First-principles data

amorphous InGaZnO4 (cooled at 3 K/ps), In atom (bonded to 6 O; 2.86 Å from the defect) at interstitial H (charge +1; as a hydroxyl; nearest metals Ga at 2.4 Å, Zn at 2.5 Å, In at 2.9 Å, Zn at 3.0 Å and Ga at 3.3 Å)
functional: HSE06 on r2SCAN geometries
remark: such values missed their lab check, which had only other elements; a learned potential made the glass
¹¹⁵In quadrupolar coupling constant C_Q: 203 MHz

amorphous In-Ga-Zn-O (In:Ga:Zn = 2:3:1), In atom (bonded to 5 O; 3.58 Å from the defect) at an O vacancy holding one H (charge -1; as H on metal; the missing O was bonded to 2 In, 1 Ga and 1 Zn; nearest metals In at 2.1 Å, Zn at 2.1 Å, Ga at 2.3 Å, In at 2.9 Å and Ga at 3.4 Å)
functional: LAK on r2SCAN geometries
remark: such values missed their lab check, which had only other elements; a learned potential made the glass; it may ionize in a larger cell; metals trap two of the electrons, and in HSE06 such forms are almost never as stable as charge +1
¹¹⁵In quadrupolar coupling constant C_Q: -194 MHz

amorphous In-Ga-O with In:Ga = 1:2, In atom (bonded to 6 O; 3.82 Å from the defect) at an O vacancy holding two H (charge 0; as two H on metals; the missing O was bonded to 2 In and 1 Ga; nearest metals Ga at 1.9 Å, Ga at 2.7 Å, In at 2.9 Å, Ga at 3.2 Å and In at 3.3 Å)
functional: HSE06 on r2SCAN geometries
remark: such values missed their lab check, which had only other elements; a learned potential made the glass
¹¹⁵In quadrupolar coupling constant C_Q: -194 MHz

amorphous In-Ga-Zn-O (In:Ga:Zn = 4:1:1), In atom (bonded to 5 O at 2.02 to 2.23 Å), non-defective cell, melt-quench realization 6
functional: HSE06 on r2SCAN geometries
remark: such values missed their lab check, which had only other elements; a learned potential made the glass; the sign means little, as η is near 1
¹¹⁵In quadrupolar coupling constant C_Q: -173 MHz

amorphous In-Zn-O with In:Zn = 2:1, In atom (bonded to 4 O; to 5 O without the defect; 2.83 Å from the defect) at an O vacancy (charge +2; the missing O was bonded to 2 In and 1 Zn; nearest metals In at 2.4 Å, Zn at 2.6 Å, In at 2.8 Å, In at 3.0 Å and In at 3.1 Å)
functional: HSE06 on r2SCAN geometries
remark: such values missed their lab check, which had only other elements; a learned potential made the glass
¹¹⁵In quadrupolar coupling constant C_Q: -241 MHz

amorphous In-Zn-O with In:Zn = 1:2, In atom (bonded to 5 O; 3.33 Å from the defect) at an O vacancy (charge 0; the missing O was bonded to 2 In and 1 Zn; nearest metals Zn at 1.6 Å, In at 1.7 Å, In at 1.8 Å, In at 3.3 Å and Zn at 3.6 Å)
functional: r²SCAN
remark: such values missed their lab check, which had only other elements; a learned potential made the glass
¹¹⁵In quadrupolar coupling constant C_Q: 128 MHz
η<sub>Q</sub>: 0.49

amorphous In-Ga-Zn-O (In:Ga:Zn = 2:1:2), In atom (bonded to 5 O at 2.05 to 2.36 Å), non-defective cell, melt-quench realization 5
functional: HSE06 on r2SCAN geometries
remark: such values missed their lab check, which had only other elements; a learned potential made the glass
¹¹⁵In quadrupolar coupling constant C_Q: 213 MHz

amorphous In-Ga-Zn-O (In:Ga:Zn = 2:1:3), In atom (bonded to 6 O; 3.65 Å from the defect) at an O vacancy holding one H (charge +1; as H on metal; the missing O was bonded to 2 In and 1 Ga; nearest metals In at 2.1 Å, In at 2.3 Å, Ga at 2.7 Å, Zn at 3.0 Å and Ga at 3.2 Å)
functional: HSE06 on r2SCAN geometries
remark: such values missed their lab check, which had only other elements; a learned potential made the glass; includes a lasting rearrangement of the glass
¹¹⁵In quadrupolar coupling constant C_Q: 154 MHz

amorphous In-Ga oxide (In:Ga = 3:1), In atom (bonded to 6 O; 3.02 Å from the defect) at interstitial H (charge -1; as H on metal; nearest metals Ga at 1.6 Å, Ga at 2.9 Å, In at 2.9 Å, In at 3.0 Å and Ga at 3.2 Å)
functional: LAK on r2SCAN geometries
remark: such values missed their lab check, which had only other elements; a learned potential made the glass; usually not the lowest form at this charge
¹¹⁵In quadrupolar coupling constant C_Q: 343 MHz

amorphous In-Ga oxide (In:Ga = 2:1), In atom (bonded to 6 O; 3.38 Å from the defect) at an O vacancy holding two H (charge 0; as two H on metals; the missing O was bonded to 4 In; nearest metals In at 2.2 Å, In at 2.2 Å, In at 2.3 Å, In at 2.4 Å and Ga at 3.7 Å)
functional: LAK on r2SCAN geometries
remark: such values missed their lab check, which had only other elements; a learned potential made the glass; the sign means little, as η is near 1
¹¹⁵In quadrupolar coupling constant C_Q: -93 MHz

amorphous In-Ga-Zn-O (In:Ga:Zn = 5:1:6), In atom (bonded to 5 O and 1 H; to 6 O without the defect; 2.08 Å from the defect) at an O vacancy with one H 2.5 Å away (charge -1; as H on metal; the missing O was bonded to 3 In; the metals nearest to the vacant site are In at 1.9 Å, In at 2.2 Å, In at 2.4 Å, In at 2.5 Å and Ga at 3.6 Å)
functional: HSE06 on r2SCAN geometries
remark: such values missed their lab check, which had only other elements; a learned potential made the glass; it may ionize in a larger cell; metals trap two of the electrons, and in HSE06 such forms are almost never as stable as charge +1; includes a lasting rearrangement of the glass
¹¹⁵In quadrupolar coupling constant C_Q: 260 MHz

In<sub>2</sub>O<sub>3</sub> (amorphous), In atom (bonded to 5 O; 2.66 Å from the defect) at interstitial H (charge +1; as a hydroxyl; nearest metals In at 2.5 Å, In at 2.6 Å, In at 2.7 Å, In at 2.8 Å and In at 2.9 Å)
functional: r²SCAN
remark: such values missed their lab check, which had only other elements; a learned potential made the glass; the sign means little, as η is near 1
¹¹⁵In quadrupolar coupling constant C_Q: -183 MHz
η<sub>Q</sub>: 0.91

amorphous In-Ga-Zn-O (In:Ga:Zn = 10:1:1), In atom (bonded to 5 O; 3.66 Å from the defect) at interstitial H (charge +1; as a hydroxyl; nearest metals In at 2.6 Å, Ga at 2.7 Å, In at 2.7 Å, In at 3.3 Å and In at 3.4 Å)
functional: r²SCAN
remark: such values missed their lab check, which had only other elements; a learned potential made the glass; includes a lasting rearrangement of the glass
¹¹⁵In quadrupolar coupling constant C_Q: -136 MHz
η<sub>Q</sub>: 0.43

amorphous In-Zn oxide (In:Zn = 1:3), In atom (bonded to 5 O; to 6 O without the defect; 2.69 Å from the defect) at an O vacancy holding one H (charge +1; as H on metal; the missing O was bonded to 3 In and 1 Zn; nearest metals In at 2.0 Å, In at 2.3 Å, Zn at 2.6 Å, In at 2.7 Å and In at 3.6 Å)
functional: HSE06 on r2SCAN geometries
remark: such values missed their lab check, which had only other elements; a learned potential made the glass
¹¹⁵In quadrupolar coupling constant C_Q: 221 MHz

amorphous In-Zn oxide (In:Zn = 5:1), In atom (bonded to 5 O; 2.80 Å from the defect) at interstitial H (charge -1; as a hydroxyl; nearest metals In at 2.6 Å, In at 2.8 Å, In at 2.8 Å, In at 2.8 Å and In at 2.8 Å)
functional: r²SCAN
remark: such values missed their lab check, which had only other elements; a learned potential made the glass; it may ionize in a larger cell; metals trap two of the electrons, and in HSE06 such forms are almost never as stable as charge +1; includes a lasting rearrangement of the glass
¹¹⁵In quadrupolar coupling constant C_Q: -248 MHz
η<sub>Q</sub>: 0.83

amorphous In-Ga-Zn oxide (In:Ga:Zn = 1:4:1), In atom (neighbours O at 2.07, 2.17, 2.27, 2.32 and 2.46 Å; H at 1.75 Å; nearest metal Ga at 2.98 Å; 1.75 Å from the defect) at interstitial H (charge -1; as H on metal; nearest metals In at 1.7 Å, Ga at 2.6 Å, In at 2.7 Å, Ga at 2.8 Å and Zn at 2.8 Å)
functional: LAK on r2SCAN geometries
remark: such values missed their lab check, which had only other elements; a learned potential made the glass; usually not the lowest form at this charge
¹¹⁵In quadrupolar coupling constant C_Q: -280 MHz
η<sub>Q</sub>: 0.86

amorphous In-Ga-Zn oxide (In:Ga:Zn = 1:3:2), In atom (bonded to 6 O; 3.80 Å from the defect) at an O vacancy (charge +2; the missing O was bonded to 1 In, 2 Ga and 1 Zn; nearest metals In at 2.1 Å, Zn at 2.3 Å, Ga at 2.4 Å, Ga at 2.4 Å and In at 2.8 Å)
functional: LAK on r2SCAN geometries
remark: such values missed their lab check, which had only other elements; a learned potential made the glass
¹¹⁵In quadrupolar coupling constant C_Q: 48 MHz

amorphous In-Ga-Zn oxide (In:Ga:Zn = 3:2:1), In atom (bonded to 5 O; 3.67 Å from the defect) at an O vacancy (charge 0; the missing O was bonded to 3 In and 1 Zn; nearest metals In at 1.9 Å, Zn at 1.9 Å, In at 2.1 Å, In at 3.2 Å and Zn at 3.5 Å)
functional: LAK on r2SCAN geometries
remark: such values missed their lab check, which had only other elements; a learned potential made the glass; it may ionize in a larger cell
¹¹⁵In quadrupolar coupling constant C_Q: -106 MHz

amorphous In-Zn-O with In:Zn = 1:1, In atom (bonded to 5 O at 2.08 to 2.27 Å), non-defective cell, melt-quench realization 6
functional: r²SCAN
remark: such values missed their lab check, which had only other elements; a learned potential made the glass
¹¹⁵In quadrupolar coupling constant C_Q: -160 MHz
η<sub>Q</sub>: 0.81

amorphous In-Ga-Zn-O (In:Ga:Zn = 5:1:3), In atom (neighbours O at 2.07, 2.13, 2.14, 2.16 and 2.26 Å; nearest metal Zn at 3.09 Å; 3.61 Å from the defect) at interstitial H (charge +1; as a hydroxyl; nearest metals In at 2.5 Å, In at 2.6 Å, Zn at 2.6 Å, In at 2.7 Å and Zn at 2.7 Å)
functional: r²SCAN
remark: such values missed their lab check, which had only other elements; a learned potential made the glass
¹¹⁵In quadrupolar coupling constant C_Q: 270 MHz
η<sub>Q</sub>: 0.78

amorphous In-Ga-Zn oxide (In:Ga:Zn = 1:1:4), In atom (with a share of the trapped electrons; neighbours O at 2.17, 2.28, 2.29 and 2.44 Å; H at 2.02 Å; nearest metal In at 2.80 Å; 2.02 Å from the defect) at an O vacancy with one H 3.6 Å away (charge -1; as H on metal; the missing O was bonded to 2 In and 2 Zn; the metals nearest to the vacant site are In at 1.8 Å, In at 2.1 Å, Zn at 2.3 Å, Zn at 2.4 Å and In at 3.5 Å)
functional: HSE06 on r2SCAN geometries
remark: such values missed their lab check, which had only other elements; a learned potential made the glass; it may ionize in a larger cell; metals trap two of the electrons, and in HSE06 such forms are almost never as stable as charge +1
¹¹⁵In quadrupolar coupling constant C_Q: -190 MHz
η<sub>Q</sub>: 0.74

amorphous In-Ga-O with In:Ga = 1:1, In atom (bonded to 5 O at 2.07 to 2.18 Å), non-defective cell, melt-quench realization 7
functional: HSE06 on r2SCAN geometries
remark: such values missed their lab check, which had only other elements; a learned potential made the glass
¹¹⁵In quadrupolar coupling constant C_Q: 227 MHz

amorphous In-Ga-Zn-O (In:Ga:Zn = 2:1:1), In atom (with a share of the trapped electrons; neighbours O at 2.12, 2.16, 2.29 and 2.34 Å; nearest metal In at 3.02 Å; 2.07 Å from the defect) at an O vacancy holding one H (charge -1; as H on metal; the missing O was bonded to 2 In and 1 Ga; nearest metals In at 2.0 Å, In at 2.1 Å, Ga at 2.1 Å, Zn at 2.7 Å and Zn at 3.2 Å)
functional: LAK on r2SCAN geometries
remark: such values missed their lab check, which had only other elements; a learned potential made the glass; it may ionize in a larger cell; metals trap two of the electrons, and in HSE06 such forms are almost never as stable as charge +1
¹¹⁵In quadrupolar coupling constant C_Q: 250 MHz
η<sub>Q</sub>: 0.49

amorphous In-Ga-Zn-O (In:Ga:Zn = 3:1:2), In atom (bonded to 5 O; 3.59 Å from the defect) at an O vacancy with one H 2.1 Å away (charge -1; as H on metal; the missing O was bonded to 3 In; the metals nearest to the vacant site are In at 1.8 Å, In at 2.1 Å, In at 2.5 Å, In at 3.7 Å and In at 3.7 Å)
functional: r²SCAN
remark: such values missed their lab check, which had only other elements; a learned potential made the glass; the structure isn't a minimum in HSE06; it may ionize in a larger cell; metals trap two of the electrons, and in HSE06 such forms are almost never as stable as charge +1; the sign means little, as η is near 1
¹¹⁵In quadrupolar coupling constant C_Q: 183 MHz
η<sub>Q</sub>: 0.94